Calculated properties

* ScIr3B (Pm-3m), (111) surface: r²SCAN surface formation energy 2.15 J m⁻²